Calculated properties

sulvanite-type Cu3VTe4 [No. 215] by PBEsol => G_Hill 20.39 GPa, Hill-averaged Young's modulus 51.36 GPa, c11 63.72 GPa, c12 21.60 GPa, c44 19.95 GPa
SnGe4S2Se3 [R3m] by PET-OMat-S (machine-learned potential) => lowest zone-centre optic mode frequency (negative when imaginary) 36.28 1/cm
Zr4CN2 [No. 139] by r2SCAN => volume per atom 14.2 Å³/atom
BeZn3Se4 [No. 6], +2.4% biaxial strain in the (010) plane by r²SCAN+D3(BJ)-ATM => mean high-frequency relative permittivity 6.144, directionally averaged long-wavelength refractive index 2.479